crystal & space group & system & functional & remark & geometry-optimised interlayer separation (layers 1 and 2 from the top) [Å] & geometry-optimised interlayer separation (layers 2 and 3 from the top) [Å] & signed vertical separation of layers 3 and 4 from the top after relaxation (negative: layers swapped) [Å] \\
\hline
CoSi & P213 & free-standing 3.07 nm thick (100) film, 56 atomic layers, both faces Co/Si-terminated and cut 1.32 Å above the next Co/Si layer & r2SCAN & magnetic here, unlike the bulk, perhaps spuriously & 0.155 & 1.196 & -0.081 \\